| Compound | Space group | Case | Method | Remark | Result |
|---|---|---|---|---|---|
| clean (010) surface of β-Ga2O3 | - | Cl atom (bonded to 2 Ga of the surface) of reacted TaCl5 (split into Cl4Ta (on Ga and O) and Cl (on Ga)), coverage 0.73 per nm² | PBEsol ΔSCF on r²SCAN+rVV10 geometries | its lab check passed, but had no case like this; the surface is metastable, as it has a lower form; other products may be lower | core-level Cl 2p3/2 binding energy (from the vacuum level of the adsorbate-free surface, calibrated to one measured line) 205.49 eV |
| NiSi | Pnma, no. 62 | added Cl atom, having taken the site of one Si, which it pushed off | DFT (PBEsol) | not checked against measurements; a lower pair with a displaced host atom isn't counted | formation energy relative to that of Cl's most stable site (extreme Ni-rich limit, where a native defect costs no energy) 3.34 eV; formation energy relative to that of Cl's most stable site (extreme Si-rich limit, where a native defect costs no energy) 1.78 eV; formation energy relative to that of Cl's most stable site (chemical potentials midway between their two extremes) 2.31 eV |
| Fe atom inserted into amorphous InGaZnO4 | - | Fermi level at mid-gap | r²SCAN+rVV10 on r²SCAN geometries | not checked against measurements; a learned potential made the glass | most stable charge state 3 e |
| Mo(110) (clean) | - | band of the antisymmetric deformation of CH3 bonded to In and Mo (the lower in wavenumber of 2 such; one mode per cell) at the reacting site after the step InMe3 → InMe2* + Me*, 1.1 nm² cell | DFT (PBEsol) | such values missed their lab check in r2SCAN+rVV10; the product may have lower forms | harmonic wavenumber 1185 cm-1 |
| H2PO4⁻-promoted hydrolytic scission of the Si–N bond of the Si3N4 model cluster Si(NH2)3-N(SiH3)2 in water | - | 3 further explicit waters, etchant at 1 mol/L, associative path | LC-ωPBE-D3(BJ)/SMD//B3LYP-D4 | this method missed its lab check; the change with temperature is unreliable; another of the molecules may react from a side branch more easily; a lower path may exist; ωB97M-V's Si-N barriers are far below those from measured etch rates | log10 of the Eyring rate per bond in s⁻¹ (80 °C, 1 mol/L of etchant) 4.6; log10 of the Eyring rate per bond in s⁻¹ (160 °C, 1 mol/L of etchant) 4.4 |
| CH3 adsorbed on Si-terminated C54-TiSi2(111) precovered with 8.8 Si per nm² | - | 1.36 nm² cell | rev-vdW-DF2 | this method missed its lab check on clean surfaces | adsorption energy (negative if bound) -2.55 eV; change in adsorption energy from the clean surface (positive if weaker) -0.38 eV |
| amorphous In-Zn oxide (In:Zn = 1:5) | - | In atom (bonded to 6 O; 3.98 Å from the defect) at an O vacancy (charge +2; the missing O was bonded to 4 Zn; nearest metals Zn at 1.9 Å, Zn at 1.9 Å, Zn at 2.1 Å, Zn at 2.3 Å and Zn at 3.4 Å) | HSE06 on r²SCAN geometries | such values missed their lab check, which had only other elements; a learned potential made the glass; includes a lasting rearrangement of the glass; the sign means little, as η is near 1 | quadrupole coupling C_Q of ¹¹⁵In -74 MHz |
| amorphous Ga-Zn-O with Ga:Zn = 1:1 | - | O atom (bonded to 2 Ga and 1 Zn; 2.85 Å from the defect) at interstitial H (charge -1; as a hydroxyl; nearest metals Zn at 2.3 Å, Zn at 2.5 Å, Zn at 2.6 Å, Zn at 2.6 Å and Ga at 2.8 Å) | HSE06 on r²SCAN geometries | such values missed their lab check; a learned potential made the glass; metals trap two of the electrons | quadrupole coupling C_Q of ¹⁷O 6.07 MHz |
| Si0.5Ge0.5(100)-(2×1), with one Cl on each dimer atom | - | O atom (in Cl2MoO2; bonded to Mo, and to Si of the surface) of reacted MoO2Cl2 (turned into Cl3MoO2 (with Cl from the slab, on Si)), coverage 0.82 per nm² | r²SCAN on r²SCAN+rVV10 geometries | one random arrangement of the alloy; other products may be lower; less sure, as electrons probably drifted into a level that the hole pulls down | Bader charge of O (with the core hole, counting its charge) -0.84 e; adsorbate's gain of Bader electrons with the core hole (which overstates the charge transfer) 0.34 |
| hexagonal La2O3 | - | substitutional Zr impurity at the La site neighboring a substitutional Al impurity at the La site (Zr_La–Al_La), charge 0, spin 1/2, about Cs symmetry, nucleus: La with 7 O at 2.39 to 2.74 Å, 3.54 Å from the atom with the most spin, mean of 2 alike | r²SCAN on HSE06 geometries | this charge is never the stable one | net spin on the atom (in its Voronoi cell) 0.047 electrons |
| a-SnO2 with interstitial H | - | 156-atom sample no. 4, Fermi level at the conduction band minimum, against ½H2 | DFT (r2SCAN) | a learned potential made the glass; not checked against measurements | formation energy at the most stable site (charge +1) -2.04 eV; formation energy at the most stable site (charge -1, counting only the hydride at -1) 0.63 eV |
| tetragonal (P42/nmc) ZrO2 with Ho on 12.5% of the cation sites and compensating vacancies on 3.12% of the O sites | - | stress-free, one quasi-random Zr28Ho4O62 cell | DFT (PBEsol) | the same calculation in r2SCAN+rVV10 missed its lab check; a more distorted form of the stress-free polar phase is lower | energy relative to the polar Pca21 phase -47.8 meV per formula unit |
| SiHF3 adsorbed on Co/Si-terminated CoSi2(110) | - | - | r²SCAN+rVV10//rev-vdW-DF2 | the same calculation in rev-vdW-DF2 missed its lab check on binding energies | harmonic free energy of adsorption at 10 Pa (200 °C) 0.81 eV; harmonic free energy of adsorption at 10 Pa (300 °C) 1.02 eV; harmonic free energy of adsorption at 10 Pa (400 °C) 1.23 eV |
| zincblende GaAs | F-43m, no. 216 | substitutional Cl impurity at the As site (Cl_As), net spin 1 μB at charge +1 and 0 μB at charge 0 | HISS | one charge is never the lowest (negative U); one vibration describes it poorly; from an extrapolated curve; such barriers missed their lab check, and real ones can be far lower | classical capture barrier from the configuration-coordinate curves (hole capture at charge 0) 0.02 eV |
| amorphous mixed oxide of indium, gallium and zinc in the atomic proportions 2:1:3 | - | Ga atom (with a share of the trapped electrons; neighbours O at 1.91, 1.92 and 1.99 Å; nearest metal Zn at 2.59 Å; 1.39 Å from the defect) at an O vacancy (charge 0; the missing O was bonded to 1 Ga and 2 Zn; nearest metals Ga at 1.4 Å, Zn at 1.5 Å, Zn at 2.1 Å, Zn at 3.1 Å and In at 3.5 Å) | LAK ΔSCF on r²SCAN geometries | not checked against measurements; a learned potential made the glass | core-level Ga 2p binding-energy shift (relative to its element's mean in the defect-free film) -0.39 eV |
| Mo3Al | Pm-3n, no. 223 | free-standing 0.74 nm diameter [111] nanowire, 24 atoms per repeat, as Al6Mo18, 300 K, current along the wire, by projection on atomic spheres | DFT (r2SCAN) | magnetic here, unlike the bulk, perhaps spuriously; functionals differ widely on its moments; another spin state competes; another spin state is nearly tied, and may conduct very differently | share of the ballistic conductance (on the undercoordinated atoms) 89.0 % |
| amorphous mixed oxide of indium, gallium and zinc in the atomic proportions 1:1:4 | - | In atom (bonded to 5 O; 3.78 Å from the defect) at an O vacancy holding one H (charge -1; as H on metal; the missing O was bonded to 1 In and 3 Zn; nearest metals Zn at 1.7 Å, Zn at 1.9 Å, Zn at 2.0 Å, In at 2.4 Å and Zn at 3.6 Å) | HSE06 on r²SCAN geometries | such values missed their lab check, which had only other elements; a learned potential made the glass; it may ionize in a larger cell; metals trap two of the electrons, and in HSE06 such forms are almost never as stable as charge +1; includes a lasting rearrangement of the glass | quadrupole coupling C_Q of ¹¹⁵In -159 MHz |
| a-InGaZnO4 (6.9 OH/nm²) | - | C atom (in C8H18N2W; bonded to 3 H and C; one of 6 alike) of the adsorbed product of the step O-H* + O-W(NtBu)2(NMe2)* → (O)2W(NtBu)2* + HNMe2 (earlier: W(NtBu)2(NMe2)2 binds at O-H and loses NMe2 as HNMe2), coverage 0.86 per nm² | r²SCAN on r²SCAN+rVV10 geometries | one small patch, and a learned potential made the glass; the surface is metastable, as it has a lower form; the product may have lower forms | Bader charge of C (ground state) -0.07 e; Bader charge of C (with the core hole, counting its charge) -1.09 e; adsorbate's gain of Bader electrons with the core hole (which overstates the charge transfer) 0.18; range of the initial-state C 1s shifts over the like atoms (highest less lowest) 0.26 eV |
| HfS2 (P-3m1) with 2.08% As substitution for S (6.2×10²⁰ cm⁻³) | - | bulk layered crystal, periodic array of neutral dopants, at the undoped r2SCAN+rVV10 lattice, no spin-orbit coupling | HSE06 on r²SCAN+rVV10 geometries | not checked against measurements | shift on doping of the lowest level into which the conduction band edge splits (minority spin) -0.005 eV; spectral weight of the lowest level into which the conduction band edge splits (minority spin) 86 %; shift on doping of the second-lowest level into which the conduction band edge splits (minority spin) 0.177 eV; spectral weight of the second-lowest level into which the conduction band edge splits (minority spin) 9 % |
| chlorinated α-Al2O3(0001) with surface densities of 5.1 nm⁻² terminal Cl and 5.1 nm⁻² bridging OH | - | reaction O-H* + AlMe2(OiPr) → O-AlMe(OiPr)* + CH4 (first ligand exchange), 1.37 nm² cell | transition-state theory on HSE06-D3(BJ)//r²SCAN+rVV10 | r2SCAN+rVV10 missed its lab check on barriers | log10 of the rate constant of crossing the barrier in s⁻¹ (from the adsorbed state, 100 °C) -3.3; log10 of the rate constant of crossing the barrier in s⁻¹ (from the adsorbed state, 200 °C) -0.2; log10 of the rate constant of crossing the barrier in s⁻¹ (from the adsorbed state, 300 °C) 1.9; log10 of the rate constant of crossing the barrier in s⁻¹ (from the adsorbed state, 400 °C) 3.3 |
| amorphous Ga-Zn-O with Ga:Zn = 5:1 | - | O atom (bonded to 2 Ga at 1.77 Å), defect-free, quenched sample 3 | r²SCAN with semicore states | such values missed their lab check; a learned potential made the glass | quadrupole coupling C_Q of ¹⁷O 5.40 MHz |
| BN | F-43m | Sr on B's site | DD-RSH-CAM | not converged with the cell's size; this method missed its lab check | transition level above valence band (0/-1) 2.38 eV; transition level below conduction band (0/-1) 4.16 eV |
| V_Se+F near the a-Al2O3/1L-WSe2 interface | - | 1.6 Å into the monolayer WSe2 from interface 1 | HSE06+D3(BJ) | one site in one model; this method missed its lab check | isotropic W-183 hyperfine coupling of the atom with the most spin (charge state 0) 8.5 MHz |
| gaseous SnMeBr2 | - | name: dibromo(methyl)tin | binary-encounter-Bethe (BEB) theory on Hartree-Fock orbitals with an ωB97M-V threshold | this method missed its lab check | peak total electron-impact ionization cross section 14.7 Å² |
| amorphous In-Ga-O with In:Ga = 2:1 | - | In atom (bonded to 6 O; 2.30 Å from the defect) at an O vacancy (charge +2; the missing O was bonded to 4 In; nearest metals In at 2.3 Å, In at 2.4 Å, In at 2.5 Å, In at 2.8 Å and In at 3.0 Å) | DFT (r2SCAN) | such values missed their lab check, which had only other elements; a learned potential made the glass | quadrupole coupling C_Q of ¹¹⁵In 245 MHz; field-gradient asymmetry η 0.52 |
| amorphous mixed oxide of indium, gallium and zinc in the atomic proportions 3:1:1 | - | O atom (bonded to 3 In and 1 Ga at 1.87 to 2.35 Å), defect-free, quenched sample 7 | r²SCAN with semicore states | such values missed their lab check; a learned potential made the glass | quadrupole coupling C_Q of ¹⁷O 3.31 MHz |
| adsorbed iron cluster of 6 atoms on clean AlN(10-10) | - | lowest heaped or upright form | r²SCAN+rVV10 | - | shortest Fe-Fe distance within the cluster 2.29 Å; shortest distance to a surface N atom 1.91 Å; net Bader charge on the cluster 0.58 e; net Hirshfeld spin moment on the cluster 20.0 μB; adhesion energy against the free cluster frozen in this shape (positive if bound) 9.83 eV |
| rutile TiO2 | P42/mnm | Co on Ti's site, charge -1, spin 2, about D2h symmetry, nucleus: O with 2 Ti at 1.90 Å and 1 Co at 2.01 Å, 2.01 Å from the atom with the most spin, mean of 4 alike | r²SCAN on HSE06 geometries | the ground state is unsure; in a test radical the isotropic part was over 25% off the all-electron value | isotropic ¹⁷O hyperfine coupling a -14.5 MHz; axial ¹⁷O hyperfine coupling b (A∥ = a + 2b) -2.91 MHz |
| gas-phase conversion of SiBr4 to SiBr3OCH2CH3 via protonolysis by CH3CH2OH with release of HBr | - | - | PW6B95-D3(BJ)//ωB97X-D3(BJ) | the same calculation in ωB97M-V missed its lab check on activation energies; part of the path wasn't followed, so the barrier may be higher | activation enthalpy at 298 K (from separated reactants, singlet path) 50.2 kJ/mol |
| bare WC(0001), ending in W | - | ordered monolayer of the carboxylic acid C9H18O2 (R-COOH → RCOO* + ½ H2, R = octyl), 4.55 molecules per nm², 1 per cell | rev-vdW-DF2 | this kind of calculation missed its lab check; such tilts were far too large; a carboxylate has bent over, and binds through its carbon too | tilt of the tails from the surface normal 35 degrees |
| TaSi2 | P6_222, no. 180 | S trapped at a vacancy of Si, S next to 5 Ta and 7 Si, including the vacancy's formation, S taken from H2S with release of H2, removed Si referred to the pure element | RPBE on rescaled r²SCAN geometries | not checked against measurements | solution energy (without zero-point energy) 1.46 eV; solution energy (with zero-point energy from r2SCAN) 1.38 eV |
| amorphous mixed oxide of indium, gallium and zinc in the atomic proportions 3:2:1 | - | In atom (bonded to 6 O; 3.30 Å from the defect) at an O vacancy holding two H (charge 0; as two H on metals; the missing O was bonded to 1 In, 1 Ga and 1 Zn; nearest metals Ga at 1.8 Å, Zn at 1.9 Å, In at 2.2 Å, Ga at 3.2 Å and Ga at 3.5 Å) | DFT (r2SCAN) | such values missed their lab check, which had only other elements; a learned potential made the glass; the sign means little, as η is near 1 | quadrupole coupling C_Q of ¹¹⁵In -227 MHz; field-gradient asymmetry η 0.94 |